DFT results

Si(111), with one F on each top Si atom, etch step (*Si)2SiF2 + HCl(g) → (*Si)SiClF2 + *SiH (HCl breaking the Si-Si back bond; once the site has reacted with 1 F2), 1.15 nm² cell / rev-vdW-DF2//r²SCAN+rVV10 (remark: r2SCAN+rVV10 missed its lab check on barriers; an adsorbed atom starts beneath the surface; other bonds change too) / reverse barrier: 1.78 eV
threefold-coordinated Si atom (C_3≡Si•) near the interface of SiO2 on polar 4H-SiC faces, 0.8 Å into the 4H-SiC from interface 1, the Si face, (0001), of 4H-SiC against SiO2, total charge +1, reaction: Si-H → bare Si + H in a nearby bond / DFT-HSE06 (remark: one path at one site in one model; a route with other bond changes is lower; an end point may not be fully relaxed; this method missed its lab check) / reverse barrier: 0.05 eV
N dangling bond (backed by two Si) near the interface of nitrided SiO2 on Si0.75Ge0.25(110) strained to Si, 0.3 Å into the amorphous SiO2 from interface 2, total charge 0, reaction: N• + H2 → N-H + H / DFT-HSE06 (remark: one path at one site in one model; the released atom ends up bonded, not free; not checked against measurements) / reverse barrier: 1.61 eV
hydroxylated α-cristobalite SiO2(101) surface with a single-silanol density of 4.9 OH/nm², etch step (*CH2)(*O)2SiF + H(g) → (*O)2SiF• + *CH3 (H• breaking the Si-C back bond, from the C side; CH2 in place of one of the site's O neighbours), 1.63 nm² cell / rev-vdW-DF2//r²SCAN+rVV10 (remark: r2SCAN+rVV10 missed its lab check on barriers; semilocal DFT tends to lower or remove radicals' barriers; the product probably lies well above its usual form) / reverse barrier: 1.05 eV
unpassivated AlN(10-10) surface, etch step *AlCl + HCl(g) → *AlCl-Cl + H (on 1 N) (HCl splitting its H-Cl bond; once the site has reacted with 1 HCl), 0.93 nm² cell / HSE06-D3(BJ)//r²SCAN+rVV10 (remark: not checked against measurements; a barrierless path may exist; a higher saddle may lie on the way; other bonds change too; the product isn't quite the equation's; the saddle covers only a later part of the step; the saddle covers only part of the step) / reverse barrier: 0.06 eV
H-precovered GaN(0001), reaction Ga(CH3)3(g) + H* → Ga(CH3)2* + CH4(g) (exchange with a surface group; the molecule's C atom bonds to the surface group's H atom, and the rest of the molecule stays on the surface) at a surface Ga atom, H on three top atoms in four, 1.05 nm² cell / rev-vdW-DF2//r²SCAN+rVV10 (remark: not checked against measurements; other bonds change too; the product isn't quite the equation's) / reverse barrier (from the adsorbed products): 0.94 eV
chlorine-passivated Si0.5Ge0.5(100)-2×1 surface with a single Cl bonded to every dimer atom, etch step (*Ge)(*Si)(*SiCl)GeCl + HCl(g) → (*Ge)(*SiCl)GeCl2 + *SiH (HCl breaking the Ge-Si back bond), at the Ge that starts bonded to Cl at 2.16, Si at 2.41, Si at 2.47 and Ge at 2.44 Å, whose 2.41 Å bond breaks, 1.22 nm² cell / HSE06-D3(BJ)//r²SCAN+rVV10 (remark: r2SCAN+rVV10 missed its lab check on barriers; a higher saddle may lie on the way; a lower path may exist; one random arrangement of the alloy; other bonds change too; the product probably lies well above its usual form) / reverse barrier: 0.93 eV
clean monoclinic HfO2(001) surface, etch step Br2(g) → Br (on 1 Hf and 1 O) + Br (on 2 Hf) (Br2 breaking its Br-Br bond), 1.06 nm² cell / r²SCAN+rVV10 (remark: not checked against measurements; a higher saddle may lie on the way; the saddle covers only a later part of the step; the saddle covers only part of the step; the surface is metastable, as it has a lower form) / reverse barrier: 0.49 eV
amorphous InGaZnO4 with an areal OH density of 6.9 groups/nm², reaction O-H* + SiH3(NiPr2) → O-SiH3* + HNiPr2 (first ligand exchange), 1.16 nm² cell / ωB97M-V//r²SCAN+rVV10 (remark: r2SCAN+rVV10 missed its lab check on barriers; a higher saddle may lie on the way; one patch of a glass that a learned potential made; the by-product is still bonded) / reverse barrier (from the adsorbed products): 0.83 eV
near-interfacial O vacancy in the Al2O3/In0.5Ga0.5As(001) heterostructure (As-terminated substrate), 1.0 Å into the amorphous Al2O3 from interface 1, the upper As-terminated (001) face of In0.5Ga0.5As against Al2O3, total charge 0, reaction: the O vacancy + H2 → 2 H on its cations / r²SCAN+rVV10 (remark: one path at one site in one model; the products have a lower arrangement; not checked against measurements) / reverse barrier: 1.28 eV / reaction energy (final less initial state): -0.76 eV
threefold-coordinated Si with two O and one Si neighbours and an unpaired dangling bond, near the SiO2/Si(111) interface, 1.4 Å into the amorphous SiO2 from interface 1, total charge +1, reaction: Si-H + H on an anion → bare Si + H2 / HISS (remark: one path at one site in one model; the same calculation in HSE06 missed its lab check) / reverse barrier: 0.63 eV
NH2/NH-terminated β-Si3N4(0001) (6.0 NH2/nm², 6.0 NH/nm²), etch step (*N)2(*NH)SiF + HCl(g) + NH3(g) → (*N)2SiClF···*NH2 + NH3(g) (HCl adding across the Si-N back bond (to *NH), with NH3 as the proton's relay), 1.50 nm² cell / HSE06-D3(BJ)//r²SCAN+rVV10 (remark: r2SCAN+rVV10 missed its lab check on barriers; a higher saddle may lie on the way; the saddle covers only a later part of the step; the saddle covers only part of the step) / reverse barrier (from an intermediate): 1.84 eV